Computed values

NH3 on α-cristobalite SiO2 (101) with 4.9 OCH3 per square nanometre, intact molecule, surface coverage 0.61 nm^-2
functional: HSE06-D3//r2SCAN+rVV10
remark: not checked against measurements; distant slab atoms move, so it may depend on the cell's size; at best metastable, as a reacted form is lower in r2SCAN+rVV10
E_ads (negative for stable adsorption): -0.29 eV